Task: estimate the PBEsol + harmonic transition-state theory on rescaled r2SCAN geometries and vibrations result for interstitial B (B_i) diffusion in Ta4N5 (tantalum nitride) (space group I4/m) (∥ [001], fastest axis) (remark: not checked against measurements; the barrier for three-dimensional diffusion is at rougher settings; one hop wasn't confirmed by a DFT saddle, so a barrier may be higher; a lower path may have been missed; most of the impurity would be trapped at vacancies, so a measured diffusivity would be lower).
Answer: common logarithm of the diffusion constant in m² s⁻¹ at 100 °C -44.8, common logarithm of the diffusion constant in m² s⁻¹ at 400 °C -27.4, common logarithm of the diffusion constant in m² s⁻¹ at 800 °C -19.4, activation energy for diffusion from the Arrhenius slope at 400 °C 2.88 eV and log10 D_0 (D_0 in m²/s, T = 400 °C) -5.9